DFT results

| compound | space group | method | formation energy [eV per atom] | measured |
|---|---|---|---|---|
| Laves phase Mg2Cu3Si | - | r2SCAN | -0.2 | - |
| 1T-NbS2 | - | PBE | -1.0 | NbS2 (phase not stated): formation enthalpy -356 kJ/mol (298.15 K) |
| Li4Cu4P3 | P-3m1 | r2SCAN | -0.5 | - |
| HfZr2 | P6/mmm, no. 191 | r2SCAN | 0.0 | - |
| BaNiAs | Cmce, no. 64 | r2SCAN | -0.9 | - |
| Sr3YRhO6 | R-3c, no. 167 | r2SCAN | -2.8 | - |
| Pb2HgO2I2 | C2/m | r2SCAN+rVV10 | -0.9 | - |
| LaPd5 | P6/mmm, no. 191 | r2SCAN | -0.6 | - |
| SrLaNi2N2 | P-4m2 | r2SCAN | -0.8 | - |
| Hf4Zn2C3 | R-3m, no. 166 | PBEsol | -0.7 | - |
| K2Pd3Ga | P63/mmc, no. 194 | r2SCAN | -0.2 | - |
| Ca5ZnO6 | C2/m, no. 12 | r2SCAN | -2.9 | - |
| ThOI2 | P63/mmc, no. 194 | r2SCAN+rVV10 | -2.5 | ThOI2 (phase not stated): formation enthalpy -955 kJ/mol, or -2.47 eV/atom (298 K) |
| TaNbC2 | P4/mmm, no. 123 | r2SCAN | -0.7 | - |
| FeTe2 | Pa-3 | r2SCAN+rVV10 | -0.1 | FeTe2 (ε, Pnnm): formation enthalpy -17.3 kcal/mol (298 K) |
| Cd(OH)2·2H2O | C2/m, no. 12 | r2SCAN+rVV10 | -1.0 | - |
| NiPS | P213, no. 198 | PBE | -0.4 | - |
| Al2TeO6 | P42/mnm, no. 136 | r2SCAN+rVV10 | -2.5 | - |
| Sm2NiSb4 | P-4m2, no. 115 | r2SCAN | -0.9 | - |
| BaCO3 | R3m, no. 160 | r2SCAN | -2.4 | BaCO3 (witherite, Pnma): formation enthalpy -1216.3 kJ/mol, or -2.5212 eV/atom (298 K) |
| TiNbPd8 | R-3m, no. 166 | r2SCAN | -0.5 | - |
| Cd2(SO4)(OH)2 | C2/c, no. 15 | r2SCAN | -1.4 | - |
| TlOF | Pmmn, no. 59 | r2SCAN+rVV10 | -1.4 | - |
| UIrSi3 | I4mm, no. 107 | r2SCAN | -0.7 | - |
| matlockite-type BaBrF | P4/nmm, no. 129 | r2SCAN+rVV10 | -3.5 | - |
| LaThAl4 | P6/mmm, no. 191 | r2SCAN | -0.5 | - |
| ZnSnF6 | Pn-3 | HSE06 | -2.6 | - |
| EuAl2Ge2 | P-3m1, no. 164 | r2SCAN | -0.5 | - |
| PtIrBrCl7 | C222 | r2SCAN+rVV10 | -0.6 | - |
| V10Au2Al6C5 | R-3m, no. 166 | r2SCAN | -0.5 | - |
| LiGaSi | F-43m | r2SCAN+rVV10 | -0.2 | - |
| CsI2Br | Pnma, no. 62 | r2SCAN+rVV10 | -1.1 | - |